NaCl-type GaN with 25% Zn and 25% Zr substitution on the cation sublattice (no applied stress, one SQS realization with cell contents Ga24Zn12Zr12N48) was studied in PBEsol (remark: the same calculation in HSE06 missed its lab check), where its calculated band gap (counting any defect levels) equals 1.44 eV. a rock-salt MgO supercell with 4 of its 16 Mg atoms replaced by Be (single SQS, (111) film under -1% biaxial strain, space group P1) was studied in DD-PBE0 on r²SCAN+rVV10 geometries (remark: not checked against measurements; for one orientation of the dopants), where its calculated band gap equals 8.01 eV. Y-doped zinc-blende Al0.67Sc0.33N (2.08% of cations replaced) (no applied stress, one SQS realization with cell contents Al31Sc16YN48) was studied in r²SCAN+rVV10 (remark: the same calculation in HSE06 missed its lab check), where its calculated band gap (counting any defect levels) equals 3.10 eV. monoclinic (P21/c) HfO2 with Ce on 12.5% of the cation sites (clamped to the polar phase's (001) plane at +2% biaxial strain, in its own lowest orientation, one quasi-random Hf28Ce4O64 cell) was studied in r²SCAN+rVV10 (remark: not checked against measurements), where its calculated band gap (counting any defect levels) equals 2.36 eV. Within DD-PBE0 on r²SCAN+rVV10 geometries, the perovskite modification of LaScO3 ((001) layer biaxially strained by +1%, P21/m space group) (remark: not checked against measurements) is found to have a calculated band gap of 6.05 eV. NaCl-type AlN with 16.7% Ca and 8.33% Ta substitution on the cation sublattice (no applied stress, one SQS realization with cell contents Al36Ca8Ta4N48) was studied in HSE06 on r²SCAN+rVV10 geometries (remark: this method missed its lab check), where its calculated band gap (counting any defect levels) equals 2.48 eV. Within HSE06 on r²SCAN+rVV10 geometries, wurtzite AlN with 16.7% Mg and 8.33% Ta on the cation sublattice ((0001) film, in-plane biaxial strain -1%, a single quasi-random Al36Mg8Ta4N48 configuration) (remark: this method missed its lab check) is found to have a calculated band gap (counting any defect levels) of 3.06 eV. Zr-substituted perovskite CaTiO3 (7 Zr on Ti sites per 8 formula units) (P-1, one SQS, σij = 0) was studied in LDA (remark: not checked against measurements), where its calculated band gap equals 3.30 eV. Within HSE06 on r²SCAN+rVV10 geometries, polar orthorhombic (Pca21) Hf0.5Zr0.5O2 with Ca on 3.12% of the cation sites and compensating vacancies on 1.56% of the O sites ((001) film, equibiaxial strain +2%, one SQS realization (Zr16Hf15CaO63), lowest unconstrained path found for polarization switching in 32 f.u.) is found to have a calculated band gap (at the transition state) of 5.16 eV. Within HSE06 on r²SCAN+rVV10 geometries, a parallel bilayer of CdI2-type PbCl2 on InSe in AbbA CaB stacking (stacking notation starts at the bottom, capitals mark anions, common in-plane lattice imposed on the layers) (remark: not checked against measurements) is found to have a calculated band gap of 2.07 eV. Within HSE06 on r²SCAN+rVV10 geometries, wurtzite GaN with Dy on 33.3% of the cation sites (stress-free, one quasi-random Ga32Dy16N48 cell) (remark: this method missed its lab check; 4f levels left out) is found to have a calculated band gap (counting any defect levels) of 3.02 eV. oxygen-deficient Y-doped rutile TiO2 (2 Ti-site Y and 1 O vacancy in 8 f.u.) (lowest-energy configuration found, (101) film coherently strained to MoO2, space group P1) was studied in HSE06 on r²SCAN+rVV10 geometries (remark: not checked against measurements), where its calculated band gap equals 4.19 eV. Within HSE06 on r²SCAN+rVV10 geometries, Y-doped anatase TiO2 with 4 Y substituting for Ti and 2 oxygen vacancies per 8 formula units (lowest-energy configuration found, relaxed to zero stress, space group C2/c) (remark: not checked against measurements; the anatase cell is probably only metastable; the anatase cell is partly reconstructed) is found to have a calculated band gap of 5.74 eV. monoclinic HfO2, space group P21/c, with In on 6.25% and Ta on 6.25% of cation sites (no applied stress, one SQS realization with cell contents Hf28In2Ta2O64) was studied in HSE06 on r²SCAN+rVV10 geometries (remark: not checked against measurements), where its calculated band gap (counting any defect levels) equals 5.24 eV. polar orthorhombic (Pca21) ZrO2 with Ga on 6.25% of the cation sites and compensating vacancies on 1.56% of the O sites ((001) film, in-plane biaxial strain +1%, a single quasi-random Zr30Ga2O63 configuration) was studied in r2SCAN (remark: not checked against measurements), where its calculated band gap (counting any defect levels) equals 4.00 eV. monolayer H-MoTe2 on a polar monolayer of CuInP2S6 (√3×√3 on 1×1 cells, rotated by 30°, the polar layer strained to fit, the polar layer's dipole towards H-MoTe2, which lies on its side with the Cu) was studied in HSE06 on r²SCAN+rVV10 geometries (remark: not checked against measurements), where its calculated band gap equals 1.54 eV. two-layer HfSe2 with antiparallel alignment and atomic planes ordered AbC AcB from bottom to top (biaxial strain ε = +4%, site order: bottom to top, uppercase = anion) was studied in rev-vdW-DF2 (remark: not checked against measurements), where its calculated band gap equals 0.87 eV. Within HSE06 on r²SCAN+rVV10 geometries, monoclinic (P21/c) Hf0.5Zr0.5O2 with Al on 6.25% of the cation sites and Ta on 6.25% of the cation sites (clamped to the polar phase's (001) plane at -2% biaxial strain, in its own lowest orientation, one quasi-random Hf14Zr14Al2Ta2O64 cell) (remark: not checked against measurements) is found to have a calculated band gap (counting any defect levels) of 5.16 eV. polar orthorhombic (Pca21) HfO2 with Sc on 6.25% of the cation sites and Ta on 6.25% of the cation sites (stress-free, one quasi-random Hf28Sc2Ta2O64 cell, uniform polarization reversal with oxygen crossing the cation planes, through Pbcm) was studied in HSE06 on r²SCAN+rVV10 geometries, where its calculated band gap (at the transition state) equals 5.29 eV. Within r2SCAN, zinc blende GaN with Ca on 12.5% of the cation sites and compensating vacancies on 4.17% of the N sites (stress-free, one quasi-random Ga42Ca6N46 cell) (remark: the same calculation in HSE06 missed its lab check) is found to have a calculated band gap (counting any defect levels) of 0.90 eV. wurtzite AlN with 8.33% Ca and 8.33% Hf on the cation sublattice (0 GPa, one Al40Ca4Hf4N48 quasirandom supercell, spatially uniform +P to −P switching through P6_3/mmc) was studied in HSE06 on r²SCAN+rVV10 geometries, where its calculated band gap (at the transition state) equals 3.25 eV. Within PBEsol, Sc/Nb co-doped orthorhombic Pbcn HfO2 with 6.25% Sc and 6.25% Nb on the cation sites (no applied stress, one SQS realization with cell contents Hf28Sc2Nb2O64) (remark: not checked against measurements) is found to have a calculated band gap (counting any defect levels) of 3.65 eV. polar orthorhombic (Pca21) ZrO2 with Ge on 6.25% of the cation sites (in-plane cell vectors of the polar phase's (001) plane scaled by -1% biaxial strain, own orientation of lowest energy, one special quasi-random Zr30Ge2O64 cell) was studied in HSE06 on r²SCAN+rVV10 geometries (remark: not checked against measurements), where its calculated band gap (counting any defect levels) equals 5.41 eV. Sm-doped tetragonal (P42/nmc) Hf0.5Zr0.5O2 with Sm on 18.8% of cation sites and compensating vacancies on 4.69% of O sites (no applied stress, one SQS realization with cell contents Hf13Zr13Sm6O61) was studied in HSE06 on r²SCAN+rVV10 geometries (remark: not checked against measurements; the tetragonal cell is distorted, and is tetragonal only on average; nearer to cubic than to tetragonal; 4f levels left out), where its calculated band gap (counting any defect levels) equals 5.29 eV. Within PBEsol, tin-doped tetragonal-phase ZrO2 (P42/nmc), doping level 3.12% of cation sites (no applied stress, one SQS realization with cell contents Zr31SnO64) (remark: not checked against measurements) is found to have a calculated band gap (counting any defect levels) of 4.03 eV. Within HSE06, Sc-doped tetragonal (P42/nmc) HfO2 with Sc on 12.5% of cation sites and compensating vacancies on 3.12% of O sites (no applied stress, one SQS realization with cell contents Hf28Sc4O62) (remark: not checked against measurements; the tetragonal cell is distorted, and is tetragonal only on average) is found to have a calculated band gap (counting any defect levels) of 5.98 eV. Pca2_1 Hf0.5Zr0.5O2:Nb with 12.5% Nb and 3.12% charge-compensating vacancies, both on the cation sublattice (zero external stress, single Zr14Hf13Nb4O64 SQS cell, concerted ferroelectric switching via tetragonal geometry) was studied in HSE06 on r²SCAN+rVV10 geometries (remark: the tetragonal structure is no minimum here, so the path may pass by others), where its calculated band gap (at the transition state) equals 4.61 eV. polar orthorhombic (Pca21) HfO2 with La on 6.25% of the cation sites and W on 3.12% of the cation sites (stress-free, one quasi-random Hf29La2WO64 cell) was studied in PBEsol (remark: not checked against measurements), where its calculated band gap (counting any defect levels) equals 2.55 eV. Within DD-PBE0 on r²SCAN+rVV10 geometries, anatase-type TiO2 with Ti-site co-doping by 1 Be and 2 Sb per 8 formula units (lowest in energy of the arrangements tried, cell shape and volume relaxed, space group P1) (remark: not checked against measurements) is found to have a calculated band gap of 4.02 eV. Within HSE06 on r²SCAN+rVV10 geometries, wurtzite GaN with Zn on 2.08% of the cation sites and O on 2.08% of the anion sites (stress-free, one quasi-random Ga47ZnN47O cell, uniform polarization reversal through the layered hexagonal structure) is found to have a calculated band gap (at the transition state) of 2.72 eV. Within PBEsol, an α-In2Se3-type monolayer of In2S3 (at -4% biaxial strain, relaxed from a polar start, fourfold metal below and sixfold above) (remark: not checked against measurements; another form is lower than the polar one) is found to have a calculated band gap of 1.17 eV. RP-structured Ca2HfO4 ((001) film, ε_biaxial = -2%, SG Pbca) was studied in HSE06 on r²SCAN+rVV10 geometries (remark: not checked against measurements), where its calculated band gap equals 6.24 eV.